First-principles data

At the LC-ωPBE level, BaNiO2 (Cmcm) shows a calculated largest gap near EF of 7.648 eV and a calculated HOMO-LUMO gap of 7.648 eV.

At the PBEsol+D3(BJ) level, CdAl4AsP3S (Pm) shows a directional harmonic mean hole mass ⟨1/mh*⟩⁻¹ of 0.378 m_e.

According to r2SCAN+SOC, a neutral titanium monovacancy (next to 4 Mo and 10 Ti) in Ti4Mo (P-1) (30-atom cell) has an electronic density of states near the Fermi level (within about 0.4 eV) of 1.284 states/eV per atom.

At the Hartree-Fock level, the neutral fluorine self-interstitial in InMnGaF6 (P312) (27-atom cell) (remark: doubtful) shows a calculated largest gap near EF of 5.213 eV.